Calculated properties

gas-phase abstraction Ru(EtCp)(dmpd) + H → Ru(cyclo[C(CH2CH2)CHCHCHCH])(dmpd) + H2, dmpd: 2,4-dimethylpentadienyl by PW6B95-D3(BJ)//ωB97X-D3(BJ) (remark: the same calculation in ωB97M-V missed its lab check on transition metals' reaction enthalpies) => reaction enthalpy at 298 K 34.9 kJ/mol
an O vacancy in amorphous In-Ga oxide (In:Ga = 1:5) by HSE06 (relaxed in HSE06) (remark: a learned potential made the glass; not checked against measurements; the RPA puts such levels lower in energy) => standard deviation over sites of the transition level (+2/0) 0.41 eV, standard deviation over sites of the transition level (+2/0, after any downhill hop at each charge) 0.28 eV, standard deviation over sites of the transition level (+2/0, with both charges kept at one site) 0.45 eV
Si(100)-(2×1) with the dangling bond of each dimer atom saturated by H, band of the bend of CH bonded to two C and Hf (the 5th highest in wavenumber of 6 such; 2 modes per cell) at the reacting site after the step Si-H* + HfCp(NMe2)3 → Si-Hf(C5H5)(NMe2)2* + HNMe2, cell covering 1.2 square nanometres by r2SCAN+rVV10 (remark: not checked against measurements; this method's intensities are noisy on Si and Ge, and weak ones by twofold or more; the product may have lower forms) => infrared intensity (per cell, field normal to the surface) 0.4 km/mol
OH-terminated a-WO3 (4.1 OH/nm²) as a model for tungsten native oxide, tetrakis(dimethylamido)hafnium adsorbed on a full inhibitor layer of bis(dimethylamino)dimethylsilane (bound by SiMe2(NMe2)2 + 2 H* → SiC4H13N* + C2H7N; 2.0 per nm²), cell footprint 1.46 nm² by transition-state theory on HSE06-D3(BJ)//r2SCAN+rVV10 (remark: not checked against measurements; one patch of a glass that a learned potential made; other bonds change too; with estimated vibrations) => Arrhenius activation energy of molecular desorption (250 °C) 0.72 eV, log10 of the rate constant of molecular desorption in s⁻¹ (150 °C) 10.5, log10 of the rate constant of molecular desorption in s⁻¹ (250 °C) 12.2
zinc-blende SiGe [F-43m], interstitial Ta, an ordered alloy, in the lowest form on its migration path by DFT-PBEsol (remark: not checked against measurements) => lowest principal value of the elastic dipole (positive if it expands the crystal) (charge +1, Fermi level at the valence band top) 5.0 eV, middle principal value of the elastic dipole (positive if it expands the crystal) (charge +1, Fermi level at the valence band top) 5.0 eV, highest principal value of the elastic dipole (positive if it expands the crystal) (charge +1, Fermi level at the valence band top) 5.6 eV
dissociative electron capture by gaseous PHBr to give PBr⁻ and atomic hydrogen by B2GP-PLYP-D3(BJ)//ωB97X-D3(BJ) (remark: not checked against measurements) => thermochemical threshold energy at 0 K 1.76 eV
amorphous Al2O3 with 7.2 OH per 100 Å² of surface, reaction Mo(CO)6 → Mo(CO)5* + CO at a full inhibitor layer of methanesulfonic acid (bound by MeSO3H + OH* → CH3SO3* + H2O; 3.6 per nm²), less one molecule per cell,, cell footprint 1.11 nm² by HSE06-D3(BJ)//r2SCAN+rVV10 (remark: not checked against measurements; one patch of a glass that a learned potential made; the slab has a lower form) => reaction energy (from the separated reactants to the adsorbed products) 1.06 eV, reaction energy (from the separated reactants to the separated products) 1.12 eV
amorphous SiO2 with one OH group to six Si (modelled as Si36O75H6), reaction Si-O + NH3 → Si-NH2 + H-O of one molecule with one Si-O bond, mean over 3 typical bonds by rev-vdW-DF2 on r2SCAN+rVV10 geometries (remark: barely checked against measurements; the glass is a bond-switching model; probably about 0.2 eV too low, to judge by coupled cluster on molecules) => transition-state energy (relative to the free gas and the empty glass) 1.51 eV, activation barrier (from the molecule's lowest state beside the bond) 1.74 eV
AlN(10-10) with one NH2 adsorbed at each top-layer Al site and one H at each top-layer N site, adsorbed product of the step N-AlEt2* + NH3 → N-AlEt(NH2)* + C2H6 (earlier: AlEt3 monomer binds at N-H and loses Et as C2H6), surface coverage 1.08 nm⁻² by r2SCAN on r2SCAN+rVV10 geometries (remark: the product may have lower forms) => shift of the vacuum level by the adsorbate (relative to the adsorbate-free surface) 0.09 eV
gas-phase reaction P(iBu)3 → PH(iBu)2 + Me2C=CH2 by ωB97M(2)//PBE0-D3(BJ) (remark: not checked against measurements) => activation enthalpy at 298 K (one step) 312.7 kJ/mol
gaseous PH2(OiPr), name: isopropoxyphosphine by B2GP-PLYP-D3(BJ)//ωB97X-D3(BJ) (remark: not checked against measurements) => vertical ionization energy 9.63 eV, adiabatic ionization energy 8.46 eV
α-cristobalite SiO2(101) with 2.4 OSiMe3 and 2.4 OH per nm², C atom (in a molecule with no bond to the surface; bonded to 2 C and N) of intact adsorbed aniline, coverage 0.61 per nm² by PBEsol ΔSCF on r2SCAN+rVV10 geometries (remark: not checked against measurements; one of several forms of this termination) => core-level C 1s binding-energy shift (relative to C bonded to N and 2 C in gaseous aniline) -0.99 eV
pair of neutral Co and Te atoms in vacuum, state: lowest found, energy reference: free atoms by scalar-relativistic ωB97M-V (remark: not checked against measurements) => interaction energy (2.2 Å apart) -2.011 eV
the 180° domain wall on (31-40) in wurtzite GaN, an IDB* with a kink every 3½ cells, whose step moves those kinks, at -3% biaxial strain across the polar axis by HSE06 on r2SCAN+rVV10 geometries (remark: not checked against measurements; small changes of the gap are unreliable) => computed band gap (of a single domain, on the supercell's k-mesh) 3.33 eV, computed band gap (with the walls, on the supercell's k-mesh) 3.43 eV, valence band edge relative to a single domain's -0.03 eV, conduction band edge relative to a single domain's 0.07 eV
Cl_O in amorphous In-Ga-Zn-O (In:Ga:Zn = 1:3:2) by DD-PBE0 (remark: a learned potential made the glass; not checked against measurements) => standard deviation over sites of the reaction energy of filling the O vacancy (from ½Cl2, charge 0 when empty and +1 when filled, Fermi level at the conduction band minimum) 0.46 eV, standard deviation over sites of the reaction energy of filling the O vacancy (from ½Cl2, charge +2 when empty and +1 when filled, Fermi level at the conduction band minimum) 0.64 eV
reaction AlCpCl2* → AlCpCl* + Cl* on Al/Co-terminated CoAl(110) by harmonic transition-state theory on rev-vdW-DF2 (remark: this method missed its lab check on barriers) => log10 of the forward rate constant in s⁻¹ (200 °C) 11.8, log10 of the forward rate constant in s⁻¹ (300 °C) 11.9, log10 of the forward rate constant in s⁻¹ (400 °C) 12.0, log10 of the backward rate constant in s⁻¹ (300 °C, per site at unit coverages) 10.4, log10 of the reaction probability per collision from the gas (300 °C) 0.0